Calculated properties

| Compound | Symmetry | System | Functional | Remark | Result |
|---|---|---|---|---|---|
| alpha-quartz SiO2 | P3221 | As on Si's site, net spin 1 μB at charge 0 and 0 μB at charge -1 | r2SCAN + one-dimensional multiphonon theory with HSE06 coupling | one charge is never the lowest (negative U); such values missed their lab check badly, and real capture can be far faster | σ_n (direct multiphonon, 300 K, q = 0) 5.4e-17 cm² |
| amorphous In-Ga-Zn oxide (In:Ga:Zn = 1:1:2) | - | O atom (bonded to 2 In, 1 Ga and 1 Zn; 3.37 Å from the defect) at an O vacancy holding two H (charge +2; as one H on metal and a hydroxyl; the missing O was bonded to 2 In and 2 Zn; nearest metals Zn at 1.8 Å, In at 2.1 Å, In at 2.4 Å, Zn at 3.0 Å and Ga at 3.4 Å) | LAK on r2SCAN geometries | such values missed their lab check; a learned potential made the glass; the sign means little, as η is near 1 | NQCC C_Q for ¹⁷O -1.93 MHz |
| reaction MoH2Cp2* → MoHCp2* + H* on Si-terminated tetragonal MoSi2(112) precovered with 15.7 Si per nm² | - | 1.65 nm² cell | optB88-vdW//rev-vdW-DF2 | the same calculation in rev-vdW-DF2 missed its lab check on clean surfaces' barriers; the barrier may be far too high, as the path may not begin at the reactant's lowest pose; the search may have missed a lower arrangement of the layer; the layer is metastable | transition-state energy relative to the gas-phase reactant -0.71 eV |
| dissociation of adsorbed AlHCl2 into AlCl2* and H* on Al-terminated Al3Ta(110) | - | - | RPBE//rev-vdW-DF2 | the top lies below the separated reactants or products | forward barrier E_a,fwd, referenced to the adsorbed reactant 0.52 eV; transition-state energy relative to the gas-phase reactant -0.97 eV |
| 4H-carborundum | - | Vac_Si–F_i pair, 4H polytype, charge -1, spin 1, on the hexagonal site of Si, about Cs symmetry | PBEsol on HSE06 geometries | such values missed their lab check; not corrected for spin contamination; values under 150 MHz may be the supercell's | axial ZFS D_SS from the spin-spin interaction alone 1677 MHz; magnitude of the transverse zero-field splitting from dipolar spin-spin coupling alone 56 MHz |
| an isolated pair of neutral Cu and Cs atoms | - | lowest electronic state found, head-on collision, by centre-of-mass energy | scalar-relativistic Hartree-Fock | not checked against measurements | distance of closest approach at 3 eV 2.115 Å; distance of closest approach at 10 eV 1.709 Å; distance of closest approach at 30 eV 1.407 Å; distance of closest approach at 100 eV 1.113 Å; distance of closest approach at 300 eV 0.880 Å; distance of closest approach at 1000 eV 0.643 Å |
| adsorbed Mo(CO)6 on the O-terminated TiN(111) surface, where O fully occupies the next N layer and every third O carries one H | - | coverage 1.08 per nm², intact | r2SCAN+rVV10 | an idealized termination | slab deformation energy 0.01 eV; adsorbate deformation energy 0.01 eV; adsorbate-surface interaction energy relative to the deformed fragments -0.53 eV; dispersion component of the adsorption energy from the nonlocal correlation functional -0.32 eV |
| Al-doped polar orthorhombic ZrO2 (Pca2₁) with Al on 6.25% of cation sites and charge-compensating vacancies on 1.56% of O sites | - | clamped to the polar phase's (001) plane at +3% biaxial strain, in its own lowest orientation, one quasi-random Zr30Al2O63 cell | r2SCAN+rVV10 | - | average volume per cation 34.83 Å^3; half the trace of the in-plane stress tensor (tensile positive) 7.8 GPa |
| homogeneous gas reaction In(CH3)3 + CH3 → In(CH2)(CH3)2 + CH4 (abstraction route) | - | - | transition-state theory with Eckart tunneling on ωB97M-V//ωB97X-D3(BJ) | - | log10 P_rxn (per collision, T = 100 °C, high-pressure limit) -10.1; log10 P_rxn (per collision, T = 200 °C, high-pressure limit) -9.0; log10 P_rxn (per collision, T = 300 °C, high-pressure limit) -8.2; log10 P_rxn (per collision, T = 400 °C, high-pressure limit) -7.5 |
| amorphous Si3N4 with 4.3 NH2 and 4.3 NH per nm² | - | Mo(CO)6 adsorbed, 1.16 nm² cell, gas at 10 Pa | transition-state theory on r2SCAN+rVV10 | not checked against measurements; one patch of a glass that a learned potential made; the slab has a lower form | log10(θ) at adsorption-desorption equilibrium for the intact molecule, 250 °C, reactions ignored -8.4 |
| free-standing ZrO2 slab (parent phase: antipolar orthorhombic Pbca, orientation: (100), cation layers: 6) | - | indexed on a 10.1 × 5.3 × 5.1 Å cell, with 2 H2O taken up on each face per 27 Å² cell | r2SCAN on r2SCAN+rVV10 geometries | not checked against measurements | energy with respect to the bulk monoclinic (P21/c) phase and isolated H2O at 0 K 2.0 meV per cation; polymorph energy of the bulk from which the slab was cut, measured from the monoclinic (P21/c) bulk 39.8 meV per cation |
| layered hexagonal phase of GaN with a scandium cation fraction of 33.3%, constrained to stay flat | - | stress-free, one quasi-random Ga32Sc16N48 cell | r²SCAN | not checked against measurements | energy referenced to the wurtzite polymorph 211.4 meV per formula unit |
| clean RuAl(110) slab | - | surface Ru atom (bonded to 6 Al and 4 Ru, and to C of the adsorbate; level with the adsorbate-free surface's top heavy atom) beside intact adsorbed COS, coverage 1.00 per nm² | PBEsol ΔSCF on r2SCAN+rVV10 geometries | its lab check passed, but had no case like this; at best metastable, as a reacted form is lower | ΔBE(Ru 3d5/2) vs. the substrate peak 0.22 eV |
| (CH3)3CNH2* → (CH3)3CNH* + H* on Mo(110) | - | - | rev-vdW-DF2 | - | transition-state N–H bond length for the bond being broken 1.34 Å; ν_imag of the transition state (magnitude, slab frozen) 1294 cm-1; q_ads(TS), net Bader charge -0.36 e; ΔE_ZPE‡ for the forward reaction -0.20 eV |
| the gas-phase reaction Ti(NMe2)4 + HF → TiF(NMe2)3 + HNMe2 | - | - | transition-state theory on ωB97M-V//PBE0-D3(BJ) | not checked against measurements; the reactants first form a complex; the barrier from the reactants' complex may be much higher | log10(k′/s⁻¹), with k′ the pseudo-first-order rate constant at 100 Pa co-reactant and 200 °C 6.5; log10(k′/s⁻¹), with k′ the pseudo-first-order rate constant at 100 Pa co-reactant and 300 °C 5.8; log10(k′/s⁻¹), with k′ the pseudo-first-order rate constant at 100 Pa co-reactant and 400 °C 5.3 |
| clean C54-TiSi2(001) | - | F atom (bonded to Ti of the surface) of adsorbed atomic F, coverage 0.64 per nm² | r2SCAN ΔSCF on r2SCAN+rVV10 geometries | not checked against measurements; the thin slab distorts; the surface is metastable, as it has a lower form | F 1s core-electron binding energy shift (ΔCEBE) relative to F bound to H in an isolated HF molecule once the adsorbate-free substrate's work function is added -6.76 eV; F 1s BE shift, initial-state part (adsorbate-free surface WF added, reference: F bonded to H in gas-phase HF) -1.46 eV; final-state relaxation contribution to the F 1s chemical shift from fluorine bonded to hydrogen in the free HF molecule, vacuum-referenced by adding the adsorbate-free surface's work function -5.30 eV |
| clean amorphous InGaZnO4 surface | - | O atom (in ClMoO2; bonded to Mo) of reacted MoO2Cl2 (split into ClMoO2 (on Ga and O) and Cl (on Zn)), coverage 0.86 per nm² | r2SCAN on r2SCAN+rVV10 geometries | one small patch, and a learned potential made the glass; other products may be lower | net Bader charge of the oxygen atom in the ground state -0.74 e |
| clean Co(0001) | - | reaction MoF6 → MoF5* + F* (dissociative adsorption), 0.84 nm² cell | r2SCAN+rVV10 | the saddle covers only a later part of the step | R(Mo-F) in the transition-state geometry, bond broken 2.94 Å; lower bound on the imaginary mode frequency at the first-order saddle point 69 cm-1 |
| ionizing electron–NbO(OH)3 collision producing NbO(OH)2 + OH⁺ + 2e in the gas phase | - | - | r2SCAN-D4//ωB97X-D3(BJ) | not checked against measurements | reaction threshold energy from thermochemistry at 0 K 18.08 eV |
| the gas-phase dissociative ionization e⁻ + TeO2F2 → TeOF2⁺ + O + 2 e⁻ | - | - | r2SCAN-D4//ωB97X-D3(BJ) | not checked against measurements | reaction threshold energy from thermochemistry at 0 K 12.93 eV |
| diamond cubic elemental silicon | - | Pd_Si defect, charge +1, spin 1/2, about C3v symmetry, nucleus: Si with 4 Si at 2.35 to 2.37 Å, 7.83 Å from the atom with the most spin, mean of 3 alike | r2SCAN on HSE06 geometries | - | Voronoi spin population of the atom 0.013 electrons |
| trigonal Ta2N (tantalum heminitride) | #162 | vacancy-mediated migration of Ru, on Ta's site, paired with a vacancy of Ta | RPBE on r2SCAN geometries | not checked against measurements | solute–vacancy binding energy (positive = attractive) 0.57 eV |
| a-InZnO (In:Zn = 1:2) | - | Zn atom (bonded to 4 O at 1.92 to 2.05 Å), defect-free, quenched sample 2 | r²SCAN | such values missed their lab check; a learned potential made the glass | ⁶⁷Zn quadrupolar coupling constant C_Q 28.8 MHz; η (EFG) 0.60 |
| the gas-phase reaction TiCl3(O2CH) → TiHCl3 + CO2 | - | - | transition-state theory on r2SCAN-D4//PBE0-D3(BJ) | not checked against measurements | log10 of the HPL rate constant k∞ in s⁻¹ at 200 °C -3.2; log10 of the HPL rate constant k∞ in s⁻¹ at 300 °C -0.3; log10 of the HPL rate constant k∞ in s⁻¹ at 400 °C 1.7 |
| Ta(CO)4* → Ta(CO)3* + CO* on Si-terminated TaSi2(10-12) | - | - | harmonic transition-state theory on rev-vdW-DF2 | this method missed its lab check on barriers; the barrier may be too low, as DFT didn't follow the whole path | log10 of the reverse reaction rate per site in s⁻¹ at unit coverages and 300 °C 3.9 |
| reaction Ni(iPr-dad)2* + O* → Ni(CH3CH(CH3)NCHCHNC(CH3)CH3)(iPr-dad)* + OH* on Ni(111) | - | iPr-dad: 1,4-diisopropyl-1,4-diazabutadiene | harmonic transition-state theory on r2SCAN+rVV10//rev-vdW-DF2 | the same calculation in rev-vdW-DF2 missed its lab check on barriers; its magnetic state may differ from rev-vdW-DF2's | log10 of the reverse reaction rate per site in s⁻¹ at unit coverages and 300 °C -1.5 |
| C–H bond cleavage in adsorbed 1,3-cyclohexadiene to give cyclo[CH2CHCHCHCHCH]* and H* on Ru(0001) | - | chd: 1,3-cyclohexadiene | r2SCAN+rVV10//rev-vdW-DF2 | not checked against measurements | reaction energy at infinite separation of the adsorbed species -0.83 eV |
| CH2N(C)CHC(ads) → CH2NC(ads) + CHC(ads) on δ-Ni2Si(100) with Ni termination, axes b < a < c | - | - | harmonic transition-state theory on r2SCAN+rVV10//rev-vdW-DF2 | the same calculation in rev-vdW-DF2 missed its lab check on barriers | log10 of the forward rate coefficient in s⁻¹ at 200 °C 7.5; log10 of the forward rate coefficient in s⁻¹ at 300 °C 8.6; log10 of the forward rate coefficient in s⁻¹ at 400 °C 9.3; log10 of the reverse reaction rate per site in s⁻¹ at unit coverages and 300 °C -0.2 |
| amorphous In-Ga-Zn oxide (In:Ga:Zn = 2:1:1) | - | 36 In atoms, defect-free, quenched sample 7 | r²SCAN | not checked against measurements; a learned potential made the glass | initial-state In 1s core-level shift (CLS) from the mean binding energy of all In sites, averaged over the 3 with 4 O nearest neighbours 0.24 eV; initial-state In 1s core-level shift (CLS) from the mean binding energy of all In sites, averaged over the 17 with 5 O nearest neighbours 0.06 eV; initial-state In 1s core-level shift (CLS) from the mean binding energy of all In sites, averaged over the 16 with 6 O nearest neighbours -0.11 eV |
| Cu(111)/bcc Ta(110) CSL heterointerface containing N | - | one solute atom per 0.78 nm², matched at 14:10 surface cells, rotated by 10.2°, Ta strained by 3.1% and -2.7% | r²SCAN | this method missed its lab check; an idealized interface, with no sites tried inside the Ta; the conductor would break within itself first | Rice-Wang change in cleavage work per impurity atom (negative when embrittling), impurity left on the Cu side of the cleaved interface 3.84 eV; change in work of separation per area for cleavage that leaves the solute on copper 0.79 J m-2 |
| electron-impact dissociative attachment of FeBr2(CO)4 gas forming FeBr(CO)4 and Br⁻ | - | - | ωB97M-V//ωB97X-D3(BJ) | not checked against measurements | reaction threshold energy from thermochemistry at 0 K -1.02 eV |
| SiH2OC(CH3)(CHC(CH3)(O))(a) fragmentation to SiHOC(CH3)(CHC(CH3)(O))(a) + H(a) on (110)-oriented CsCl-type RuSi with Ru and Si in the terminating layer | - | - | rev-vdW-DF2 | this method missed its lab check | forward barrier E_a,fwd, referenced to the adsorbed reactant 0.46 eV |